Task: estimate the r2SCAN + SOC result for mobile electrons in CsCeCuS3 in Cmcm (remark: The undoped crystal's own electrons and holes change the coefficient by 10 μV/K or more up to 10¹⁹ per cm³ at 600 K and up to 10²⁰ at 900 K, and the second set's often at heavier doping and lower temperature too. Those values, of which some even have their sign reversed, hang on the gap, and on giving electrons and holes the same relaxation time. r2SCAN usually makes a gap too narrow. HSE06 gives these bands a gap of 1.69 eV; The electrons are so heavy that they may hop rather than move in bands, which the calculation assumes).
Answer: Seebeck coefficient S at T = 300 K and doping concentration 1e+18 cm⁻³ -808 μV/K, Seebeck coefficient S at T = 300 K and doping concentration 1e+19 cm⁻³ -609 μV/K, Seebeck coefficient S at T = 300 K and doping concentration 1e+20 cm⁻³ -411 μV/K and Seebeck coefficient S at T = 300 K and doping concentration 1e+21 cm⁻³ -208 μV/K

Q: What does HSE06 + SOC give for free holes in Ba3La4O9 in R3?
A: The Seebeck coefficient S at T = 300 K and doping concentration 1e+18 cm⁻³ is 678 μV/K, the Seebeck coefficient S at T = 300 K and doping concentration 1e+19 cm⁻³ is 481 μV/K, the Seebeck coefficient S at T = 300 K and doping concentration 1e+20 cm⁻³ is 290 μV/K and the Seebeck coefficient S at T = 300 K and doping concentration 1e+21 cm⁻³ is 123 μV/K.

Task: estimate the r2SCAN + SOC result for free holes in GaOF in P4_12_12.
Answer: Seebeck coefficient S at T = 300 K and doping concentration 1e+18 cm⁻³ 664 μV/K, Seebeck coefficient S at T = 300 K and doping concentration 1e+19 cm⁻³ 466 μV/K, Seebeck coefficient S at T = 300 K and doping concentration 1e+20 cm⁻³ 272 μV/K and Seebeck coefficient S at T = 300 K and doping concentration 1e+21 cm⁻³ 107 μV/K

Task: estimate the HSE06 + SOC result for holes in Hf2Pt2InSb in I-42d.
Answer: Seebeck coefficient S at T = 300 K and doping concentration 1e+18 cm⁻³ 526 μV/K, Seebeck coefficient S at T = 300 K and doping concentration 1e+19 cm⁻³ 329 μV/K, Seebeck coefficient S at T = 300 K and doping concentration 1e+20 cm⁻³ 149 μV/K and Seebeck coefficient S at T = 300 K and doping concentration 1e+21 cm⁻³ 41 μV/K

Task: estimate the HSE06 + SOC result for mobile electrons in Ca4MgAl2Si3O14 in P1.
Answer: Seebeck coefficient S at T = 300 K and doping concentration 1e+18 cm⁻³ -395 μV/K, Seebeck coefficient S at T = 300 K and doping concentration 1e+19 cm⁻³ -206 μV/K and Seebeck coefficient S at T = 300 K and doping concentration 1e+20 cm⁻³ -65 μV/K

Q: What does HSE06 + SOC give for electrons in Ca4TiN4 in P-1?
A: The Seebeck coefficient S at T = 300 K and doping concentration 1e+18 cm⁻³ is -411 μV/K, the Seebeck coefficient S at T = 300 K and doping concentration 1e+19 cm⁻³ is -220 μV/K, the Seebeck coefficient S at T = 300 K and doping concentration 1e+20 cm⁻³ is -75 μV/K and the Seebeck coefficient S at T = 300 K and doping concentration 1e+21 cm⁻³ is -20 μV/K.

Task: estimate the r2SCAN + SOC result for mobile electrons in GeO2 in Ama2.
Answer: Seebeck coefficient S at T = 300 K and doping concentration 1e+18 cm⁻³ -402 μV/K, Seebeck coefficient S at T = 300 K and doping concentration 1e+19 cm⁻³ -212 μV/K and Seebeck coefficient S at T = 300 K and doping concentration 1e+20 cm⁻³ -68 μV/K

Q: What does HSE06 + SOC give for electrons in Sn4GeTe5 in I4?
A: The Seebeck coefficient S at T = 300 K and doping concentration 1e+18 cm⁻³ is -383 μV/K, the Seebeck coefficient S at T = 300 K and doping concentration 1e+19 cm⁻³ is -195 μV/K, the Seebeck coefficient S at T = 300 K and doping concentration 1e+20 cm⁻³ is -86 μV/K and the Seebeck coefficient S at T = 300 K and doping concentration 1e+21 cm⁻³ is -47 μV/K.